Simulation summary

1. La$_3$Ag$_2$In (P4/mmm): r2SCAN bare conduction-electron plasma energy E$_p$ 3.58 eV, minimum principal-axis bare plasma energy ħω_p,min 3.47 eV, ħω of the lowest plasmon 10.78 eV, plasmonic quality factor −ε$_1$/ε$_2$ at 633 nm 0.26, solar energy absorption of an opaque layer 41 %, daylight transmittance of a 10 nm film 29 %
2. Hf$_3$TiC$_2$As$_2$ (P3m1): r2SCAN bare conduction-electron plasma energy E$_p$ 4.23 eV, minimum principal-axis bare plasma energy ħω_p,min 2.31 eV, ħω of the lowest plasmon 20.36 eV, solar energy absorption of an opaque layer 52 %, daylight transmittance of a 10 nm film 31 %, width of the hyperbolic frequency range 0.37 eV
3. La$_4$SbTeSe$_2$ (Imma): r²SCAN+rVV10 bare conduction-electron plasma energy E$_p$ 3.03 eV, minimum principal-axis bare plasma energy ħω_p,min 2.81 eV, ħω of the lowest plasmon 10.91 eV, solar energy absorption of an opaque layer 58 %, daylight transmittance of a 10 nm film 61 %, width of the hyperbolic frequency range 0.00 eV
4. HfFeCoB$_2$ (I-4m2): r2SCAN bare conduction-electron plasma energy E$_p$ 4.68 eV, minimum principal-axis bare plasma energy ħω_p,min 4.04 eV, ħω of the lowest plasmon 20.80 eV, plasmonic quality factor −ε$_1$/ε$_2$ at 633 nm 0.03, solar energy absorption of an opaque layer 40 %, daylight transmittance of a 10 nm film 23 %
5. Sc$_2$Pt$_2$Ga$_3$Si (Cm): r2SCAN bare conduction-electron plasma energy E$_p$ 3.65 eV, minimum principal-axis bare plasma energy ħω_p,min 2.71 eV, ħω of the lowest plasmon 16.61 eV, solar energy absorption of an opaque layer 46 %, daylight transmittance of a 10 nm film 21 %, width of the hyperbolic frequency range 0.00 eV
6. ScHf$_2$NiIr$_2$Al$_3$ (Amm2): r2SCAN bare conduction-electron plasma energy E$_p$ 3.81 eV, minimum principal-axis bare plasma energy ħω_p,min 2.38 eV, ħω of the lowest plasmon 17.31 eV, solar energy absorption of an opaque layer 43 %, daylight transmittance of a 10 nm film 23 %, width of the hyperbolic frequency range 0.00 eV
7. CaSc$_2$Ru (P4/mmm): r2SCAN bare conduction-electron plasma energy E$_p$ 3.32 eV, minimum principal-axis bare plasma energy ħω_p,min 2.83 eV, ħω of the lowest plasmon 11.85 eV, plasmonic quality factor −ε$_1$/ε$_2$ at 633 nm 0.05, solar energy absorption of an opaque layer 48 %, daylight transmittance of a 10 nm film 36 %
8. Y8CAs3Te3 (R-3m): r²SCAN+rVV10 bare conduction-electron plasma energy E$_p$ 2.81 eV, minimum principal-axis bare plasma energy ħω_p,min 2.03 eV, ħω of the lowest plasmon 15.60 eV, solar energy absorption of an opaque layer 65 %, daylight transmittance of a 10 nm film 56 %, width of the hyperbolic frequency range 0.00 eV
9. Sr2ZnInN (P21/m): r²SCAN+rVV10 bare conduction-electron plasma energy E$_p$ 3.06 eV, minimum principal-axis bare plasma energy ħω_p,min 0.77 eV, ħω of the lowest plasmon 9.29 eV, solar energy absorption of an opaque layer 54 %, daylight transmittance of a 10 nm film 48 %, width of the hyperbolic frequency range 0.49 eV
10. Sn$_2$Sb (I4/mmm): r²SCAN+rVV10 bare conduction-electron plasma energy E$_p$ 8.58 eV, minimum principal-axis bare plasma energy ħω_p,min 7.27 eV, ħω of the lowest plasmon 14.16 eV, plasmonic quality factor −ε$_1$/ε$_2$ at 633 nm 0.75, solar energy absorption of an opaque layer 17 %, daylight transmittance of a 10 nm film 8 %
11. ScHf$_2$ZrP$_4$ (P2/m): r2SCAN bare conduction-electron plasma energy E$_p$ 5.58 eV, minimum principal-axis bare plasma energy ħω_p,min 5.38 eV, ħω of the lowest plasmon 19.03 eV, solar energy absorption of an opaque layer 44 %, daylight transmittance of a 10 nm film 45 %, width of the hyperbolic frequency range 0.00 eV
12. Y$_4$RhCu$_3$ (Pmm2): r2SCAN bare conduction-electron plasma energy E$_p$ 3.40 eV, minimum principal-axis bare plasma energy ħω_p,min 2.33 eV, ħω of the lowest plasmon 12.31 eV, plasmonic quality factor −ε$_1$/ε$_2$ at 633 nm 0.48, solar energy absorption of an opaque layer 39 %, daylight transmittance of a 10 nm film 34 %
13. Ti$_3$Ni$_2$Ru (P4/mmm): r2SCAN bare conduction-electron plasma energy E$_p$ 3.73 eV, minimum principal-axis bare plasma energy ħω_p,min 2.48 eV, ħω of the lowest plasmon 14.43 eV, solar energy absorption of an opaque layer 45 %, daylight transmittance of a 10 nm film 27 %, width of the hyperbolic frequency range 0.00 eV
14. Y$_2$Cu$_3$In (Fmmm): r2SCAN bare conduction-electron plasma energy E$_p$ 4.41 eV, minimum principal-axis bare plasma energy ħω_p,min 4.27 eV, ħω of the lowest plasmon 12.40 eV, plasmonic quality factor −ε$_1$/ε$_2$ at 633 nm 1.2, solar energy absorption of an opaque layer 32 %, daylight transmittance of a 10 nm film 48 %
15. Sc$_3$Pt$_2$ (R-3): r2SCAN bare conduction-electron plasma energy E$_p$ 1.82 eV, minimum principal-axis bare plasma energy ħω_p,min 1.76 eV, ħω of the lowest plasmon 11.66 eV, plasmonic quality factor −ε$_1$/ε$_2$ at 633 nm 0.29, solar energy absorption of an opaque layer 43 %, daylight transmittance of a 10 nm film 34 %
16. IrTe$_5$ (C2/m): r²SCAN+rVV10 bare conduction-electron plasma energy E$_p$ 4.76 eV, minimum principal-axis bare plasma energy ħω_p,min 4.53 eV, ħω of the lowest plasmon 18.63 eV, plasmonic quality factor −ε$_1$/ε$_2$ at 633 nm 0.41, solar energy absorption of an opaque layer 34 %, daylight transmittance of a 10 nm film 24 %
17. YPdAu$_2$ (Fmmm): r2SCAN bare conduction-electron plasma energy E$_p$ 5.23 eV, minimum principal-axis bare plasma energy ħω_p,min 4.77 eV, ħω of the lowest plasmon 10.33 eV, plasmonic quality factor −ε$_1$/ε$_2$ at 633 nm 0.25, solar energy absorption of an opaque layer 44 %, daylight transmittance of a 10 nm film 34 %
18. LaCoIn2Te (P4/mmm): r²SCAN+rVV10 bare conduction-electron plasma energy E$_p$ 2.50 eV, minimum principal-axis bare plasma energy ħω_p,min 2.24 eV, ħω of the lowest plasmon 11.89 eV, solar energy absorption of an opaque layer 57 %, daylight transmittance of a 10 nm film 27 %, width of the hyperbolic frequency range 0.00 eV
19. Y$_3$Sc$_2$In$_3$ (Immm): r2SCAN bare conduction-electron plasma energy E$_p$ 2.69 eV, minimum principal-axis bare plasma energy ħω_p,min 1.75 eV, ħω of the lowest plasmon 12.54 eV, solar energy absorption of an opaque layer 44 %, daylight transmittance of a 10 nm film 23 %, width of the hyperbolic frequency range 0.00 eV
20. Ba$_5$Au$_6$ (Cmmm): r2SCAN bare conduction-electron plasma energy E$_p$ 3.16 eV, minimum principal-axis bare plasma energy ħω_p,min 2.27 eV, ħω of the lowest plasmon 7.06 eV, plasmonic quality factor −ε$_1$/ε$_2$ at 633 nm 0.41, solar energy absorption of an opaque layer 50 %, daylight transmittance of a 10 nm film 49 %
21. CaPd2Si3 (C2/m): r2SCAN bare conduction-electron plasma energy E$_p$ 3.91 eV, minimum principal-axis bare plasma energy ħω_p,min 2.39 eV, ħω of the lowest plasmon 16.75 eV, plasmonic quality factor −ε$_1$/ε$_2$ at 633 nm 0.23, solar energy absorption of an opaque layer 39 %, daylight transmittance of a 10 nm film 28 %
22. Ca$_3$AgSn$_3$Bi$_2$ (P-62m): r²SCAN+rVV10 bare conduction-electron plasma energy E$_p$ 4.67 eV, minimum principal-axis bare plasma energy ħω_p,min 4.08 eV, ħω of the lowest plasmon 11.48 eV, plasmonic quality factor −ε$_1$/ε$_2$ at 633 nm 0.02, solar energy absorption of an opaque layer 41 %, daylight transmittance of a 10 nm film 28 %
23. Y$_2$Co$_3$Ru (R-3m): r2SCAN bare conduction-electron plasma energy E$_p$ 3.47 eV, minimum principal-axis bare plasma energy ħω_p,min 3.22 eV, ħω of the lowest plasmon 9.25 eV, solar energy absorption of an opaque layer 40 %, daylight transmittance of a 10 nm film 17 %, width of the hyperbolic frequency range 0.00 eV
24. CaAcZn$_2$ (Fm-3m): r2SCAN bare conduction-electron plasma energy E$_p$ 4.69 eV, ħω of the lowest plasmon 11.34 eV, plasmonic quality factor −ε$_1$/ε$_2$ at 633 nm 0.16, solar energy absorption of an opaque layer 36 %, daylight transmittance of a 10 nm film 21 %, avg. Im ε$_{inter}$ for λ from 800 to 2500 nm 30